Computed values

crystal	symmetry	functional	result
Li<sub>3</sub>Al<sub>2</sub>	R-3m	r2SCAN+rVV10, from the Fermi surface	⟨ω<sub>p</sub>⟩ 5.35 eV
Tl<sub>3</sub>In<sub>2</sub>Cl<sub>7</sub>	P-1	optB86b-vdW	ΔH<sub>f</sub> -1.13 eV/atom
CdZnGe<sub>2</sub>O<sub>6</sub>	R-3	r2SCAN	density 6.57 g/cm^3; ΔE vs. competing phases 20 meV per atom; atomization energy per atom 4.42 eV/atom
MoPd<sub>4</sub>Pt<sub>4</sub>	I4/mmm	r2SCAN	net magnetic moment μ 0.00 Bohr magnetons per atom